DFT results

[GGA-PBEsol] MoNbV4 in F-43m, cubic: atomic volume = 14 Å3/atom
[HSE12s] Sc3GaN in P63/mmc, hexagonal: atomic volume = 17 Å3/atom
[GGA-PBEsol] La5Ag in P4/mmm, tetragonal, ε_biax = +3% in the (110) plane: atomic volume = 32 Å3/atom
[r2SCAN+rVV10] Ni2InSb in P-6m2, hexagonal: atomic volume = 17 Å3/atom
[HSE06] CsBaF3 in R3c: atomic volume = 25 Å3/atom
[WC] BaPdGa in P-6m2, hexagonal: atomic volume = 26 Å3/atom
[r2SCAN+SOC] SrPt2Zn3 in P6/mmm, hexagonal: atomic volume = 18 Å3/atom
[SevenNet-0 (machine-learned potential)] In2Ga2AsP3 in R3m, at 0.5 GPa: atomic volume = 24 Å3/atom
[optB88-vdW] KLuSe2 in P-3m1, trigonal: atomic volume = 28 Å3/atom
[BLYP] SrAlPdGe2 in I-4m2, tetragonal: atomic volume = 22 Å3/atom
[rMS-RPBEl] ZrTiTa4Mo6 in C2/m, monoclinic: atomic volume = 17 Å3/atom
[OFR2] NiTa in P4/nmm, tetragonal: atomic volume = 14 Å3/atom
[SOGGA] AuGeBi in P3m1, trigonal: atomic volume = 23 Å3/atom
[HSE12s] SrZn2Bi2 in C2/m: atomic volume = 30 Å3/atom
[GGA-PBEsol] K2NaInI4 in P2/m, monoclinic, uniaxial strain ε = -0.75% along [010]: atomic volume = 40 Å3/atom
[GGA-PBEsol] CuAu-ordered GaAlAs2 in P-4m2, at 1 GPa: atomic volume = 23 Å3/atom
[MACE-MPA-0 (machine-learned potential)] Sc3SeP2 in Immm, orthorhombic: atomic volume = 19 Å3/atom
[PET-OMAD-S (machine-learned potential)] HAlS2 in R3m, rhombohedral: atomic volume = 16 Å3/atom
[r²SCAN] SrCdZn in P4/nmm, tetragonal: atomic volume = 27 Å3/atom
[r2SCAN0] Cd2Hg2ZnSe5 in R3m, rhombohedral, ε_biax = -1.2% in the (10-10) plane: atomic volume = 27 Å3/atom
[GGA-PBEsol] ScAl2N3 in I-4m2, tetragonal, uniaxial strain ε = -0.75% along [100]: atomic volume = 12 Å3/atom
[r²SCAN] Mg2Hg3STe4 in R3m: atomic volume = 33 Å3/atom
[LDA] TaHfSi in Fmmm, orthorhombic: atomic volume = 16 Å3/atom
[PET-OMAD-S (machine-learned potential)] Nb2Pd in P4/nmm, tetragonal: atomic volume = 17 Å3/atom